DFT results

crystal, symmetry, theory, calculated band gap [eV]
orthorhombic Ba2ZnHfSe5, Cmc2_1, HSE06, 1.45
hexagonal MnP2O7, P6_3/m, HSE06, 3.71
Na2Pd2US4, C2/m, HSE06, 0.26
orthorhombic Cr2Pd6Pt, Fmmm, r²SCAN, 0.00